{"formula": "intermetallic La2NiAl7", "sg": "I41md", "xc": "r²SCAN", "bare conduction-electron plasma energy Ep [eV]": 3.16, "smallest principal value of unscreened ħω_p [eV]": 2.72, "first (lowest) plasmon energy [eV]": 13.73, "plasmonic figure of merit −ε′/ε″ at 633 nm": 0.11, "αs (opaque sample) [%]": 39, "light transmittance τv of a 10 nm layer [%]": 20}
{"formula": "intermetallic La6CoPd2", "sg": "P21/c", "xc": "r²SCAN", "shortest La–Co distance [Å]": 2.62, "shortest La–Pd distance [Å]": 2.97}
{"formula": "MgVRh2", "sg": "Fm-3m", "xc": "r²SCAN", "shortest Mg–Rh distance [Å]": 2.63, "shortest V–Rh distance [Å]": 2.63}
{"formula": "intermetallic ScTiCu", "sg": "P4/nmm", "xc": "r²SCAN", "density of states at the Fermi level [per eV per atom]": 1.16}
{"formula": "strontium lanthanum palladium germanide SrLaPd5Ge2", "sg": "P4/mmm", "xc": "r²SCAN", "bare conduction-electron plasma energy Ep [eV]": 4.66, "smallest principal value of unscreened ħω_p [eV]": 4.37, "first (lowest) plasmon energy [eV]": 11.37, "plasmonic figure of merit −ε′/ε″ at 633 nm": 0.33, "αs (opaque sample) [%]": 43, "light transmittance τv of a 10 nm layer [%]": 35}
{"formula": "lanthanum palladium boride La2Pd8B", "sg": "Amm2", "xc": "r²SCAN", "spectral reflectance R(λ) at 450 nm [%]": 52, "spectral reflectance R(λ) at 550 nm [%]": 57, "spectral reflectance R(λ) at 633 nm [%]": 57, "spectral reflectance R(λ) at 650 nm [%]": 58}
{"formula": "intermetallic Y3MgCu2", "sg": "P4/mmm", "xc": "r²SCAN", "hyperbolic bandwidth [eV]": 0.00, "mean interband ε″ (800–2500 nm)": 32}
{"formula": "KZn4AsP2", "sg": "R-3m", "xc": "r²SCAN", "ab-plane effective electron mass [mₑ]": 0.23, "conduction-band effective mass along c [mₑ]": 1.4}
{"formula": "scandium silver nitride Sc3AgN", "sg": "I4/mcm", "xc": "r²SCAN", "density of states at the Fermi level [per eV per atom]": 0.80}
{"formula": "ZrPt9Zn2", "sg": "P4/mmm", "xc": "r²SCAN", "Re εr at 633 nm wavelength": 12, "imaginary part of the dielectric constant at a wavelength of 633 nm": 30}
{"formula": "intermetallic Pd4Cu5Ag", "sg": "P4/mmm", "xc": "r²SCAN", "Pd 4d projected DOS at the Fermi level (states/eV per Pd atom)": 0.21, "Cu 3d projected DOS at the Fermi level (states/eV per Cu atom)": 0.15, "Ag 4d projected DOS at the Fermi level (states/eV per Ag atom)": 0.030}
{"formula": "intermetallic CaAg8Ga4", "sg": "I4/mmm", "xc": "r²SCAN", "Im ε_inter at ħω = 0.5 eV": 108, "Im ε_inter at ħω = 0.75 eV": 54, "Im ε_inter at ħω = 1 eV": 41, "Im ε_inter at ħω = 1.25 eV": 37, "Im ε_inter at ħω = 1.5 eV": 29, "Im ε_inter at ħω = 2 eV": 21}
{"formula": "Ba4GeSiS8", "sg": "Pmc21", "xc": "r2SCAN+rVV10 shifted to the HSE06 gap", "real part of the refractive index for E ∥ a at 589 nm": 2.33, "refractive index nb at 589 nm": 2.27, "refractive index along the c axis at 589 nm": 2.33}
{"formula": "Ga2SiF6", "sg": "Fm-3m", "xc": "r²SCAN", "shortest Si–F distance [Å]": 1.70, "shortest Ga–F distance [Å]": 2.87}
{"formula": "Zr3RuS6", "sg": "R-3", "xc": "r²SCAN", "density of states at the Fermi level [per eV per atom]": 0.44}
{"formula": "intermetallic SrPt2Bi2", "sg": "P21/m", "xc": "r2SCAN+rVV10", "principal component of the electric field gradient at the strontium site [×10²¹ V/m²]": 3.75, "asymmetry parameter η of the Sr EFG tensor": 0.87, "absolute value of the nuclear quadrupole coupling constant of strontium [MHz]": 27.7, "highest NQR transition frequency for Sr [MHz]": 4.32}
{"formula": "IrOsGd2P2O2", "sg": "P-4m2", "xc": "r²SCAN", "hyperbolic bandwidth [eV]": 0.56, "mean interband ε″ (800–2500 nm)": 0.96}
{"formula": "HTB-FeF3", "xc": "r2SCAN+U", "hole effective mass along the b axis [mₑ]": 3.5, "effective mass of holes in the c direction [mₑ]": 10, "hole effective mass along [100] [mₑ]": 22}
{"formula": "V2Rh3Ir3", "sg": "Pmmm", "xc": "r²SCAN", "V 3d projected DOS at the Fermi level (states/eV per V atom)": 0.54, "Rh 4d projected DOS at the Fermi level (states/eV per Rh atom)": 0.36, "Ir 5d projected DOS at the Fermi level (states/eV per Ir atom)": 0.40}
{"formula": "Sc6As3P2S", "sg": "C2/m", "xc": "r²SCAN", "ρλ along the worst axis [×10⁻¹⁶ Ω m²]": 38.2}
{"formula": "YSO5H", "sg": "P21/c", "xc": "r²SCAN", "formation energy [eV atom⁻¹]": -2.29}
{"formula": "thallium silver neptunium sulfide Tl2Ag2NpS4", "sg": "C2/m", "xc": "r2SCAN shifted to the HSE06 gap", "calculated onset–gap separation (E_onset − E_gap) [eV]": 0.38, "E_onset (direct absorption, α = 10/μm) [eV]": 2.44, "direct absorption coefficient at 589 nm [per μm]": 2.2, "maximum theoretical PV efficiency for a 0.5-micrometer-thick absorber (direct absorption only) [%]": 16.5}
{"formula": "Cs2PbCoBr6", "sg": "C2/m", "xc": "r2SCAN+U+rVV10", "average Bader volume per Cs atom [Å^3]": 40.3, "average Bader volume per Pb atom [Å^3]": 24.6, "average Bader volume per Co atom [Å^3]": 11.9, "average Bader volume per Br atom [Å^3]": 38.3}
{"formula": "ReSr2O3N", "sg": "Cmcm", "xc": "r²SCAN", "magnitude of the spin contribution to the rhenium magnetic moment in the presence of SOC [μB]": 0.14, "total spin magnetic moment with spin-orbit coupling [μB per formula unit]": 0.35}